First-principles data

- AgCu3Ni4O12 (space group Im-3): r2SCAN+U density 6.49 g/cm³
- Ba$_2$SnBiSb (space group Pmmn): r2SCAN+rVV10 density 6.55 g/cm³
- Na2Al2O(BO3)2 (space group P-31c): r2SCAN density 2.53 g/cm³; vs experiment: density 2.532 g/cm³ (trigonal, powder, calculated from X-ray cell, X-ray Rietveld refinement)
- ErAgS$_2$ (space group I4$_1$md): r2SCAN density 6.56 g/cm³
- Ti3MnRu2 (space group P4/mmm): r2SCAN density 7.70 g/cm³
- Ba$_2$SrNbO$_6$ (space group C2/m): r2SCAN density 5.58 g/cm³
- NaTl (sodium thallide) (space group P6$_3$/mmc): r2SCAN density 6.37 g/cm³
- CaNi$_2$O$_4$ (space group C2/m): r2SCAN+U density 4.68 g/cm³
- BaAg$_2$Se$_2$ (space group P$\bar{3}$m1): r2SCAN+rVV10 (remark: elastically unstable) density 6.48 g/cm³
- InGa$_9$Al$_2$ (space group P4/mmm): r2SCAN density 6.04 g/cm³
- Ag$_4$Au$_5$Ge (space group P4/mmm): r2SCAN density 14.1 g/cm³
- paraelectric lead bismuth niobate: r2SCAN density 8.38 g/cm³